r2SCAN+D3(BJ) run on 1T-TiSe₂ finished: density ρ = 5.229 g/cm^3, average nearest-neighbor distance ⟨dNN⟩ = 2.545 Å, length of lattice vector a = 3.529 Å, unit cell dimension c = 6.061 Å, average distance from the Ti site to its 2 nearest neighbors = 2.545 Å [experimental value: density 5.26 g/cm³ (hexagonal), a = 3.548, c = 5.988 Å (trigonal C6, 298 K)]
PBEsol run on tetragonal Sr₂Au₂CoO₂S₂ [I4/mmm] finished: density ρ = 8.289 g/cm^3, average nearest-neighbor distance ⟨dNN⟩ = 2.454 Å, length of lattice vector a = 3.925 Å, unit cell dimension c = 18.83 Å, average distance from the Au site to its 4 nearest neighbors = 2.776 Å
PBEsol run on trigonal CsKLi₂Te₂ [P3̄m1] finished: density ρ = 3.792 g/cm^3, average nearest-neighbor distance ⟨dNN⟩ = 3.139 Å, length of lattice vector a = 5.014 Å, unit cell dimension c = 8.871 Å, average distance from the Li site to its 7 nearest neighbors = 3.070 Å
r2SCAN run on orthorhombic ZrTi₃N₂ [Amm2] finished: density ρ = 5.497 g/cm^3, average nearest-neighbor distance ⟨dNN⟩ = 2.108 Å, length of lattice vector a = 3.097 Å, length of lattice vector b = 6.997 Å, unit cell dimension c = 7.329 Å, mean interatomic distance between zirconium and its 3 nearest neighbouring atoms = 2.244 Å
r2SCAN run on rhombohedral Zn₂InN [R3̄m] finished: density ρ = 7.174 g/cm^3, average nearest-neighbor distance ⟨dNN⟩ = 2.335 Å, length of lattice vector a = 3.186 Å, unit cell dimension c = 20.50 Å, average distance from the Zn site to its 3 nearest neighbors = 2.109 Å
r2SCAN run on full-Heusler TaFe2Al [Fm-3m] finished: density ρ = 10.51 g/cm^3, average nearest-neighbor distance ⟨dNN⟩ = 2.540 Å, length of lattice vector a = 5.867 Å, average distance from the Ta site to its 8 nearest neighbors = 2.540 Å
r2SCAN run on MgPbHgSnTe4 [P2/m] finished: density ρ = 7.201 g/cm^3, average nearest-neighbor distance ⟨dNN⟩ = 3.071 Å, length of lattice vector a = 7.678 Å, length of lattice vector b = 4.403 Å, unit cell dimension c = 7.718 Å, interaxial angle β in the conventional cell = 110.3 degrees
r2SCAN run on monoclinic Ni₂Ta₄S₁₁O [Cm] finished: density ρ = 5.947 g/cm^3, average nearest-neighbor distance ⟨dNN⟩ = 2.227 Å, length of lattice vector a = 8.177 Å, length of lattice vector b = 8.017 Å, unit cell dimension c = 10.32 Å, interaxial angle β in the conventional cell = 92.48 degrees